Zn2RhSc6 (space group Immm, no. 71) by r2SCAN => occupation n_3d per Sc atom 1.9, normalized first moment of the occupied Sc 3d projected density of states about EF -1.26 eV, occupation n_4d per Rh atom 8.4, normalized first moment of the occupied Rh 4d projected density of states about EF -2.78 eV, occupation n_3d per Zn atom 9.9, normalized first moment of the occupied Zn 3d projected density of states about EF -7.31 eV
NbIrPd (space group Cmcm) by r2SCAN => occupation n_4d per Nb atom 4.1, normalized first moment of the occupied Nb 4d projected density of states about EF -3.30 eV, occupation n_5d per Ir atom 7.9, normalized first moment of the occupied Ir 5d projected density of states about EF -3.33 eV, occupation n_4d per Pd atom 9.2, normalized first moment of the occupied Pd 4d projected density of states about EF -3.47 eV
Co8NbHf2Sc (space group R3m, no. 160) by r2SCAN => occupation n_3d per Co atom 7.8, normalized first moment of the occupied Co 3d projected density of states about EF -2.54 eV
PdIrNi2Si2 (space group P4mm, no. 99) by r2SCAN => occupation n_3p per Si atom 2.9, normalized first moment of the occupied Si 3p projected density of states about EF -4.82 eV